Simulation summary

Compound  Space group  Case  Theory  Remark  Net spin on the atom (in its Voronoi cell) [electrons]
4H-SiC  P63mc  F on C's site next to Ga on Si's site, 4H polytype, charge +1, spin 1/2, on the hexagonal site of Si and the quasi-cubic site of C, about C1 symmetry, nucleus: C with 4 Si at 1.88 to 1.89 Å, 4.59 Å from the atom with the most spin  r2SCAN on HSE06 geometries  this charge is never the stable one  0.015
monoclinic HfO2  P2_1/c  hydrogen-tungsten pair (H_{i}–W_{Hf}), charge +1, spin 1, about C1 symmetry, nucleus: W with 7 O at 2.01 to 2.19 Å, part of the defect and with the most spin  r2SCAN on HSE06 geometries  -  1.490